Compound; Symmetry; Functional; Result
Cu3VTe2S2; Cmm2; r2SCAN; electron effective mass m* 1.90 m_0
Mg2HfVO6; P1; r2SCAN+U shifted to the HSE06 gap; "n (λ = 589 nm, E at 47° to c) 2.05; principal refractive index at 589 nm (23° from b) 2.08; n (λ = 589 nm, E at 16° to a) 2.13"
K2PtH6; Fm-3m; HSE06; calculated electronic band gap 5.04 eV
Zr2CuAl8; P4/mmm; r2SCAN; "modulus of the copper nuclear quadrupole coupling e²Qq/h 14.8 MHz; Cu NQR frequency ν_NQR (highest line) 7.39 MHz"